DFT results

With r²SCAN, we obtain for LiPb2NbO5 [P4mm] a net magnetization of 0.00 μ_B/atom.
Calculations on CaMnO$_{2}$ [#227] with r²SCAN yield a cell volume per atom of 12.2 A^3/atom.